DFT results

DFT-HSE06 predicts that a Pd substitutional on Si in 4H-SiC (space group P6_3mc) (4H polytype, charge -1, spin 3/2, on the hexagonal site of Si, about C3v symmetry, nucleus: C with 4 Si at 1.87 to 1.90 Å, 4.79 Å from the atom with the most spin, mean of 3 alike) has an isotropic ¹³C hyperfine coupling a of 3.93 MHz, an axial ¹³C hyperfine coupling b (A∥ = a + 2b) of 0.67 MHz, a net spin on the atom (in its Voronoi cell) of 0.017 electrons, a net s spin on the atom (in its PAW sphere) of 0.002 electrons and a net p spin on the atom (in its PAW sphere) of 0.009 electrons.